{"compound": "V12AsP3", "space_group": "Fm-3", "method": "DFT (PBEsol)", "DOS within ~0.4 eV of E_F [states/eV per atom]": 0.784, "energy relative to the composition-weighted average of V3P and V3As in their Pm-3n forms [meV per atom]": 2.823}
{"compound": "Ca2Ir4InGe3", "space_group": "C222", "system": "Co substituting for Ir (site 1 of 3), 1 in 12", "method": "r2SCAN meta-GGA", "DOS within ~0.4 eV of E_F [states/eV per atom]": 0.417}
{"compound": "MoW7Nb2Ta2", "space_group": "No. 156", "system": "neutral niobium vacancy (VNb) (14-fold site), 36-atom host supercell", "method": "DFT (PBEsol)", "DOS within ~0.4 eV of E_F [states/eV per atom]": 0.564}
{"compound": "Sc3C2Sb", "space_group": "P63/mmc", "method": "DFT (PBEsol)", "DOS within ~0.4 eV of E_F [states/eV per atom]": 0.521}
{"compound": "Rh6WMg", "space_group": "No. 123", "system": "substitutional calcium on the magnesium site (CaMg), 1 of 4 replaced", "method": "rev-vdW-DF2", "DOS within ~0.4 eV of E_F [states/eV per atom]": 0.863}
{"compound": "FeNi5P", "space_group": "P4/mmm", "method": "DFT (PBEsol)", "DOS within ~0.4 eV of E_F [states/eV per atom]": 0.648, "spin polarisation in the vicinity of the Fermi level [%]": -32.54, "largest atomic spin magnetic moment [μ_B]": 3.071}
{"compound": "ZrCu2As2", "space_group": "No. 164", "method": "DFT (PBEsol)", "DOS within ~0.4 eV of E_F [states/eV per atom]": 0.214}
{"compound": "Hf4CN3", "space_group": "C2/m", "system": "neutral N vacancy (site 1 of 4), 48-atom cell", "method": "HSE06 hybrid DFT", "DOS within ~0.4 eV of E_F [states/eV per atom]": 0.234}
{"compound": "Hf4IrCo3", "space_group": "R-3m", "method": "r2SCAN meta-GGA", "DOS within ~0.4 eV of E_F [states/eV per atom]": 0.427, "spin polarisation in the vicinity of the Fermi level [%]": 64.24, "largest atomic spin magnetic moment [μ_B]": 1.549}
{"compound": "SnSi3C2Ge2", "space_group": "No. 156", "method": "DFT-LDA", "DOS within ~0.4 eV of E_F [states/eV per atom]": 0.129}
{"compound": "GaInCu2Pd2Hf2", "space_group": "No. 115", "system": "neutral interstitial nitrogen (N_{i}), 32-atom host supercell", "method": "DFT (PBEsol)", "DOS within ~0.4 eV of E_F [states/eV per atom]": 0.342}
{"compound": "L12 Rh3Nb", "method": "HISS", "DOS within ~0.4 eV of E_F [states/eV per atom]": 0.344}
{"compound": "Pd3AuP8", "space_group": "R-3", "method": "TASK", "DOS within ~0.4 eV of E_F [states/eV per atom]": 0.346}
{"compound": "hexagonal TiB2", "system": "substitutional rhenium on the titanium site (ReTi), 1 of 8 replaced", "method": "DFT (PBEsol)", "DOS within ~0.4 eV of E_F [states/eV per atom]": 0.244}
{"compound": "GaTiHfC", "space_group": "No. 164", "system": "substitutional boron on the carbon site (BC) (next to 6 Ti), 1 of 8 replaced", "method": "DFT (PBEsol)", "DOS within ~0.4 eV of E_F [states/eV per atom]": 0.397}
{"compound": "Cu3Sr", "space_group": "No. 166", "system": "substitutional silver on the copper site (AgCu) (site 1 of 2), 8.33% Ag substitution", "method": "DFT (PBEsol)", "DOS within ~0.4 eV of E_F [states/eV per atom]": 0.398}
{"compound": "Hf2TaSe6", "system": "neutral Se vacancy (next to 3 Hf) in a sheet, 27-atom cell", "method": "HSE06 hybrid DFT", "remark": "doubtful", "DOS within ~0.4 eV of E_F [states/eV per atom]": 0.246}
{"compound": "PdPt2Se6", "space_group": "No. 162", "method": "MN15-L", "DOS within ~0.4 eV of E_F [states/eV per atom]": 0.253}
{"compound": "Zr2C", "space_group": "P-3m1", "system": "Ti substituting for Zr, 25% Ti", "method": "TM", "DOS within ~0.4 eV of E_F [states/eV per atom]": 0.829}
{"compound": "Ag3Au2La3", "space_group": "No. 189", "system": "neutral interstitial hydrogen (H_{i}), 24-atom host supercell", "method": "r2SCAN meta-GGA", "DOS within ~0.4 eV of E_F [states/eV per atom]": 0.680}
{"compound": "Ta7HfC8", "space_group": "No. 10", "method": "DFT-LDA", "DOS within ~0.4 eV of E_F [states/eV per atom]": 0.302}
{"compound": "La2ScPt4Al3", "space_group": "P-4m2", "system": "neutral Sc-on-Pt antisite (site 1 of 3), 30-atom cell", "method": "DFT (PBEsol)", "DOS within ~0.4 eV of E_F [states/eV per atom]": 0.757}
{"compound": "RhFeLa2Ge4", "space_group": "No. 6", "method": "DFT (PBEsol)", "DOS within ~0.4 eV of E_F [states/eV per atom]": 0.538}
{"compound": "IrCu8", "space_group": "I4/mmm", "system": "neutral C interstitial, 27-atom cell", "method": "r2SCAN meta-GGA", "DOS within ~0.4 eV of E_F [states/eV per atom]": 0.290}